Calculated properties

Task: estimate the r2SCAN+rVV10 result for CuScSi (Pnma).
Answer: magnetic moment per atom 0.0 μ_B/atom

Q: What does r²SCAN give for BTO (P6₃mc)?
A: The magnetic moment per atom is 0.0 μ_B/atom.

Task: estimate the r²SCAN result for Bi2O2BrCl3 (Cm).
Answer: magnetic moment per atom 0.0 μ_B/atom

Q: What does r²SCAN give for sodium chlorate (P2₁3)?
A: The magnetic moment per atom is 0.0 μ_B/atom.

Q: What does r2SCAN+rVV10 give for NaB₂F₇ (P2₁)?
A: The magnetic moment per atom is 0.0 μ_B/atom.

Task: estimate the r²SCAN result for Nb₂ZrO₆F₂ (Cmm2).
Answer: magnetic moment per atom 0.0 μ_B/atom

Task: estimate the r2SCAN+rVV10 result for BaLi₂P₂ (I4/mmm).
Answer: magnetic moment per atom 0.0 μ_B/atom

Task: estimate the r²SCAN result for CoBaNaH₆ (P6₃mc).
Answer: magnetic moment per atom 0.0 μ_B/atom

Q: What does r²SCAN give for Ti2Mo3H2 (I4/mmm)?
A: The magnetic moment per atom is 0.0 μ_B/atom.

Task: estimate the r²SCAN result for KC₂O₃F₃ (Cm).
Answer: magnetic moment per atom 0.0 μ_B/atom

Task: estimate the r²SCAN result for Ba3Ce2O7 (Cmc21).
Answer: magnetic moment per atom 0.0 μ_B/atom

Q: What does r²SCAN give for ordered Ba₀.₂₅Ca₀.₇₅ZrO₃ (Im3̄)?
A: The magnetic moment per atom is 0.0 μ_B/atom.

Q: What does GGA-PBEsol give for MoHfSc₂ (Fm3̄m)?
A: The magnetic moment per atom is 0.0 μ_B/atom.

Q: What does r²SCAN give for La2ZnO2Te2 (P-4m2)?
A: The magnetic moment per atom is 0.0 μ_B/atom.

Q: What does r²SCAN give for In₂Nb₃Li (P4/mmm)?
A: The magnetic moment per atom is 0.0 μ_B/atom.

Task: estimate the r²SCAN result for SrAlSi (P63/mmc).
Answer: magnetic moment per atom 0.0 μ_B/atom

Q: What does r²SCAN give for Mg₂LiGe (Fm3̄m)?
A: The magnetic moment per atom is 0.0 μ_B/atom.

Q: What does GGA-PBEsol give for BiK₃S₃ (P2₁3)?
A: The magnetic moment per atom is 0.0 μ_B/atom.

Q: What does r2SCAN+rVV10 give for GaAuPo₂ (I4̄2d)?
A: The magnetic moment per atom is 0.0 μ_B/atom.

Q: What does r2SCAN+rVV10 give for ThLa₃ (Pm3̄n)?
A: The magnetic moment per atom is 0.0 μ_B/atom.

Task: estimate the GGA-PBEsol result for MgNaCl₃ (R3̄).
Answer: magnetic moment per atom 0.0 μ_B/atom

Task: estimate the r2SCAN+rVV10 result for Na5O2Cl (Cmmm).
Answer: magnetic moment per atom 0.0 μ_B/atom

Q: What does r²SCAN give for strontium tellurite (R3m)?
A: The magnetic moment per atom is 0.0 μ_B/atom.

Q: What does r²SCAN give for Be₂YbSi₂ (I4/mmm)?
A: The magnetic moment per atom is 0.0 μ_B/atom.

Q: What does optB86b-vdW give for SnBrF (Cmcm)?
A: The magnetic moment per atom is 0.0 μ_B/atom.

Q: What does r²SCAN give for Ni₅LaH₃ (P6mm) (remark: the magnetic order is undecided)?
A: The magnetic moment per atom is 0.0 μ_B/atom.

Task: estimate the r²SCAN result for La2(O2)3 (Pm-3).
Answer: magnetic moment per atom 0.0 μ_B/atom

Task: estimate the r²SCAN result for SrPb2P2 (R-3m).
Answer: magnetic moment per atom 0.0 μ_B/atom

Task: estimate the r2SCAN+rVV10 result for cubic potassium bismuthide.
Answer: magnetic moment per atom 0.0 μ_B/atom

Q: What does r²SCAN give for barium chlorite (C2/m)?
A: The magnetic moment per atom is 0.0 μ_B/atom.

Task: estimate the HSE result for BaNbO2N (Ima2).
Answer: magnetic moment per atom 0.0 μ_B/atom

Task: estimate the r2SCAN+rVV10 result for Ga₂BiSe₄ (P4/nnc).
Answer: magnetic moment per atom 0.0 μ_B/atom